Calculated properties

According to DFT-PBEsol, a single Mo adatom on one layer of pseudomorphic Pd on Ru(0001) (remark: the same calculation in r2SCAN+rVV10 missed its lab check on metal adatoms; functionals disagree on its spin; the added element's arrangement is assumed) has an energy of adsorption from the free atom (negative for stable adsorption) of -3.440 eV.

At the r2SCAN+rVV10 level, a lone Mo adatom on the Ti-alloyed Cu(100) surface, with Ti in 25% of top-layer sites (remark: this method missed its lab check on metal adatoms; the adatom is metastable, as it's lower once it enters or rearranges the surface; the added element's arrangement is assumed) shows an energy of adsorption from the free atom (negative for stable adsorption) of -3.407 eV.

According to r2SCAN+rVV10, a lone Ru adatom on the Ga-alloyed W(110) surface, with Ga in 25% of top-layer sites (remark: this method missed its lab check on metal adatoms; the added element's arrangement is assumed) has an energy of adsorption from the free atom (negative for stable adsorption) of -6.067 eV.

According to DFT-PBEsol, a lone Mo adatom on the Si-alloyed Ta(110) surface, with Si in 25% of top-layer sites (remark: the same calculation in r2SCAN+rVV10 missed its lab check on metal adatoms; the added element's arrangement is assumed) has an energy of adsorption from the free atom (negative for stable adsorption) of -6.290 eV.